Calculated properties

* MnPt2Ag (P2/m): PBEsol+DMFT largest screened d-shell local moment in the paramagnetic phase 3.921 μB, maximum instantaneous local moment of a d shell 4.032 μB